According to PBEsol, AgCrTeF2 (P4/mmm) (spins 120° spiral) (remark: doubtful) has a magnetic energy difference ΔE vs. the FM-start calculation of 64.04 meV per Cr atom.